Computed values

Formula & Symmetry & Case & Functional & Remark & Energy of substitution [eV] \\
\hline
In₅AlAs₂Sb₄ & No. 156 & point defect Si_Sb (site 3 of 4), 1 in 16 & AM05 & doubtful: it includes the strain energy of another functional's geometry & 0.90 \\
ordered Ge₀.₅Si₀.₅O₂ & No. 65 & point defect Ga_Si, 1 in 8 & DFT (r2SCAN) & - & 4.35 \\
KLiTaNbO₆ & No. 146 & point defect Sr_K, 1 in 4 & DFT (PBEsol) & doubtful & -2.03 \\
TiMoSi₂ & No. 25 & point defect Zn_Si (next to 2 Mo, 6 Si and 4 Ti), 1 in 16 & DFT-LDA & - & 1.03 \\
SnNbS₄ & No. 156 & point defect Cr_Nb, 1 in 4 & rev-vdW-DF2 & - & 1.41 \\
Hf2Te3S3 & - & Se substituting for Te (site 3 of 3) in a sheet, under +1% of biaxial strain in its plane, 1 in 12 & DFT (PBEsol) & doubtful & -0.49 \\
GeSi₁₁ & No. 156 & point defect As_Ge, 1 in 4 & DFT (PBEsol) & - & 0.30 \\
MgZnSnGeO₆ & No. 146 & point defect Cd_Mg, 1 in 4 & PET-OMat-S+D3(BJ) (machine-learned potential) & - & 3.97 \\
yttrium orthoaluminate & No. 74 & point defect La_Y, 1 in 8 & PET-MAD-S 1.6+D3(BJ) (machine-learned potential) & - & 0.27 \\
silicon carbide & No. 160 & point defect P_Si, under -1% of biaxial strain in the (111) plane, 1 in 16 & PBEsol+D3(BJ) & doubtful: it includes the strain energy of another functional's geometry & 1.44 \\
ordered Mg₀.₅Zn₀.₅O & No. 5 & point defect Al_Zn (site 3 of 3), 1 in 9 & PET-OMAD-S (machine-learned potential) & - & -2.67 \\
Hf₃O & No. 167 & point defect Se_O, 1 in 8 & SevenNet-0 (machine-learned potential) & - & 4.10 \\
ordered Sn₀.₂₅Si₀.₇₅O₂ & No. 5 & point defect Ga_Si (site 2 of 2), 1 in 6 & DFT (PBEsol) & - & 5.79 \\
MoWSe₃Te & No. 156 & point defect As_Se (site 4 of 6), 1 in 18 & optB88-vdW & doubtful: it includes the strain energy of another functional's geometry & 1.39 \\
IrAl₃ & No. 221 & point defect Mn_Ir, 1 in 8 & MACE-MPA-0 (machine-learned potential) & - & 1.38 \\
Ag3Zn3CdSn & Pmm2 & Ga substituting for Sn, 1 in 4 & PET-OMat-S (machine-learned potential) & - & 0.10 \\
TaHfSe₄ & No. 187 & point defect I_Se (next to 3 Hf), 1 in 16 & PBE+D3(BJ) & - & -0.15 \\
zinc silicon arsenide & No. 160 & point defect Ag_Zn, 1 in 7 & DFT (r2SCAN) & doubtful: it includes the strain energy of another functional's geometry & 1.48 \\
rutile hafnium oxide & No. 136 & point defect N_O, 1 in 16 & SevenNet-0+D3(BJ) (machine-learned potential) & - & 5.31 \\
ordered Ta₂Se₀.₅S₀.₅ & No. 99 & point defect P_S, 1 in 4 & DFT (PBEsol) & - & 0.15 \\
TiPt₃Si₄ & No. 6 & point defect Ge_Si (site 2 of 4), 1 in 16 & DFT (r2SCAN) & - & 0.29 \\
BaMn₂P₂ & No. 139 & point defect As_P, 1 in 10 & SevenNet-l3i5 (machine-learned potential) & - & 0.60 \\
beryllium iodide & No. 15 & point defect Li_Be, 1 in 10 & optB88-vdW & doubtful: it includes the strain energy of another functional's geometry & -0.57 \\
GaBP₂ & No. 160 & point defect Zn_Ga, under +1% of biaxial strain in the (0001) plane ({111} on the underlying cubic axes), 1 in 7 & SCAN & doubtful: it includes the strain energy of another functional's geometry & 0.56 \\
ordered Al₀.₅Ga₀.₅Cl₃ & - & point defect Zn_Ga in a sheet, 1 in 4 & DFT (PBEsol) & - & 2.13 \\
Ga₃AlP₂As₂ & No. 1 & point defect Pb_Al, 1 in 4 & MACE-MPA-0+D3(BJ) (machine-learned potential) & - & 2.08 \\
cesium calcium chloride & No. 65 & point defect Bi_Ca, under -1.5% of biaxial strain in the (110) plane (on the ordered crystal's own axes), 1 in 6 & DFT (PBE) & - & 6.04 \\
In2AlP2Sb & P3m1 & Te substituting for P (next to 1 Al and 3 In), 1 in 8 & MACE-MPA-0 (machine-learned potential) & - & 0.35 \\
NbMo₂CrN₄ & No. 187 & point defect In_Cr, 1 in 4 & DFT (PBE) & doubtful: it includes the strain energy of another functional's geometry & 3.35 \\
osmium & No. 194 & point defect Ag_Os, 1 in 36 & RPBE & doubtful: it includes the strain energy of another functional's geometry & 2.34 \\
RuCuAl₄ & No. 129 & point defect Pt_Ru, 1 in 4 & AM05 & doubtful: it includes the strain energy of another functional's geometry & -1.77 \\
BeGeAs₂ & No. 160 & point defect Si_Ge, 1 in 7 & r²SCAN+D3(BJ) & doubtful: it includes the strain energy of another functional's geometry & -0.16 \\